DFT results

| Compound | Space group | Method | Enthalpy of formation [eV/atom] | expt. |
|---|---|---|---|---|
| Ca1 H6 Na1 Pd1 | F4̄3m, cubic | r2SCAN meta-GGA | -0.35 | - |
| Nb1 P1 S1 Ti1 | P3m1, trigonal | r2SCAN meta-GGA | -1.31 | - |
| B2 O9 W2 | Pc, monoclinic | r2SCAN meta-GGA | -2.36 | - |
| Sn2GeSe3 | P3m1 | r²SCAN+rVV10 | -0.34 | - |
| C1 P1 Pa1 | P4/nmm, tetragonal | r2SCAN meta-GGA | -0.57 | - |
| La1 Li3 O3 | P2₁/m, monoclinic | r2SCAN meta-GGA | -2.48 | - |
| K2 Se3 Sn1 | Cmce, orthorhombic | r²SCAN+rVV10 | -1.05 | - |
| Tl5Se3 | R-3m | r2SCAN meta-GGA | -0.42 | - |
| K2 Li2 Se4 Si1 | C222, orthorhombic | r2SCAN meta-GGA | -1.21 | - |
| F1 H1 | Cmc2₁, orthorhombic | PBE0 | -1.65 | - |
| rhombohedral GeSe | R3m, rhombohedral | optB86b-vdW | -0.25 | GeSe (Pnma): formation enthalpy = -50.3 kJ/mol, or -0.26066 eV/atom (298.15 K) |
| S2 Y1 | P4/nmm, tetragonal | r2SCAN meta-GGA | -1.92 | - |